When gaseous Fe(acac) (name: (acetylacetonato)iron) is calculated with r²SCAN-D4//ωB97X-D3(BJ) (remark: a ground state's spin is unsure; this method's vertical and adiabatic electronic energies are in an impossible order, so at least one is poor), the electron affinity E(optimized neutral) − E(optimized anion) is 0.72 eV.
When gaseous GeCpCl2 (name: dichloro(cyclopentadienyl)germanium) is calculated with ωB97M-V//ωB97X-D3(BJ) (remark: not checked against measurements), the electron affinity E(optimized neutral) − E(optimized anion) is 3.50 eV.
When gaseous InMe(iPr-amd) (name: (N,N'-diisopropylacetamidinato)(methyl)indium) is calculated with ωB97M-V//ωB97X-D3(BJ) (remark: not checked against measurements), the electron affinity E(optimized neutral) − E(optimized anion) is 1.27 eV.
We ran B2GP-PLYP-D3(BJ)//ωB97X-D3(BJ) on gaseous Mn(iPr-amd)2 (name: bis(N,N'-diisopropylacetamidinato)manganese) (remark: not checked against measurements; the ion is at best metastable) and found that its electron affinity E(optimized neutral) − E(optimized anion) is -0.62 eV and its vertical detachment energy (VDE) of the anion is 0.53 eV.
When gaseous LaCl2(NMe3) (name: dichloro(trimethylamine)lanthanum) is calculated with ωB97M-V//ωB97X-D3(BJ) (remark: not checked against measurements; a ground state's spin is unsure), the electron affinity E(optimized neutral) − E(optimized anion) is 0.59 eV.
When gaseous W(CO)4(NCMe) (name: (acetonitrile)tetracarbonyltungsten) is calculated with PBE0-D3(BJ)//ωB97X-D3(BJ) (remark: not checked against measurements; the ion may have a lower form), the electron affinity E(optimized neutral) − E(optimized anion) is 1.60 eV.
When gaseous Cr(CO)4(OH2) (name: aquatetracarbonylchromium) is calculated with B2GP-PLYP-D3(BJ)//ωB97X-D3(BJ) (remark: not checked against measurements), the electron affinity E(optimized neutral) − E(optimized anion) is 1.26 eV and the vertical detachment energy (VDE) of the anion is 1.90 eV.
When gaseous CoCl(NCMe) (name: (acetonitrile)chlorocobalt) is calculated with ωB97M-V//ωB97X-D3(BJ) (remark: not checked against measurements; spin-contaminated), the electron affinity (adiabatic, anion rearranged) is 0.90 eV.
We ran CCSD(T)//ωB97X-D3(BJ) on gaseous ZnEt2(AsH3) (name: (arsine)diethylzinc) (remark: not checked against measurements; the ion is at best metastable) and found that its electron affinity E(optimized neutral) − E(optimized anion) is -0.30 eV and its vertical detachment energy (VDE) of the anion is 1.05 eV.
When gaseous MgCp(vinyl) (name: (cyclopentadienyl)(vinyl)magnesium) is calculated with r²SCAN-D4//ωB97X-D3(BJ) (remark: not checked against measurements; the ion is at best metastable), the electron affinity E(optimized neutral) − E(optimized anion) is 0.07 eV and the vertical detachment energy (VDE) of the anion is 0.58 eV.
We ran B2GP-PLYP-D3(BJ)//ωB97X-D3(BJ) on gaseous MoCl3(NCMe)2 (name: bis(acetonitrile)trichloromolybdenum) (remark: not checked against measurements; a ground state's spin is unsure; the ion may have a lower form) and found that its EA_ad (anion is a loosely bound fragment complex) is 1.63 eV.
We ran ωB97M-V//ωB97X-D3(BJ) on gaseous V(SMe)4 (name: tetrakis(methanethiolato)vanadium) (remark: not checked against measurements; far from the other functionals) and found that its electron affinity E(optimized neutral) − E(optimized anion) is 2.60 eV and its vertical detachment energy (VDE) of the anion is 2.90 eV.